compound  symmetry  method  result
ordered GeSe₀.₂₅Te₀.₂₅S₀.₅  Pm  PBEsol  S–neighbour distance averaged over the 6 closest atoms 2.829 Å
ordered Sc₃As₂Te₀.₅S₀.₅  C2/m  r2SCAN  S–neighbour distance averaged over the 6 closest atoms 2.720 Å; Te–neighbour distance averaged over the 6 closest atoms 2.895 Å
Mg₂Pb₃Se₃TeS  Imm2  r2SCAN  S–neighbour distance averaged over the 6 closest atoms 2.941 Å
Sn₆Se₄S  C2  r2SCAN  S–neighbour distance averaged over the 6 closest atoms 2.959 Å; Se–neighbour distance averaged over the 6 closest atoms 3.002 Å
SrMg₅S₆  C2/m  HSE06  S–neighbour distance averaged over the 6 closest atoms 2.678 Å
Sc₄CNSeS  P2/m  r2SCAN  S–neighbour distance averaged over the 6 closest atoms 2.660 Å
ordered Sc₂PSe₀.₂₅S₀.₇₅  Fmm2  r2SCAN  S–neighbour distance averaged over the 6 closest atoms 2.679 Å
Ba2Y4Se3S3  C2/m  r2SCAN  S–neighbour distance averaged over the 6 closest atoms 2.940 Å; Se–neighbour distance averaged over the 6 closest atoms 2.976 Å
ordered Pb₄Se₂.₅S₀.₅  C2/m  PBEsol  S–neighbour distance averaged over the 6 closest atoms 2.941 Å; Se–neighbour distance averaged over the 6 closest atoms 3.019 Å
SrPb₄SeS₄  Imm2  HSE06  S–neighbour distance averaged over the 6 closest atoms 3.004 Å
Pb5SnSe4S2  P2/m  HSE06  S–neighbour distance averaged over the 6 closest atoms 3.010 Å; Se–neighbour distance averaged over the 6 closest atoms 3.055 Å